{"formula": "Fe8Al2Si", "sg": "C2/m", "case": "(001) surface, 10.6 Å film", "xc": "hybrid DFT (HSE06)", "remark": "doubtful", "WF [eV]": 4.1}